Calculated properties

ScIn(BO3)2 (R-3) | r2SCAN | maximum directional lattice thermal conductivity at 300 K from the Boltzmann transport equation with r2SCAN 14.70 W m-1 K-1